SevenNet-0 (machine-learned potential) gives WGe2 [P6222, no. 180] a volume per atom of 15.4 Å^3/atom.